DFT results

β-Sr2CrO4 (space group Pna21) / r2SCAN+U (remark: the magnetic order is undecided) / magnetic moment: 0.0 Bohr magnetons per atom
cubic Fe2MoAl (space group Fm-3m, no. 225) / DFT (r2SCAN) / magnetic moment: 0.0 Bohr magnetons per atom